DFT results

## elemental silicon-I, Cu_Si center, q = -1
DFT-HSE06 results
remark: rough, as its electronic state depends on the k-points
Cu–Si interatomic distance (4 closest Si neighbours): 2.30 Å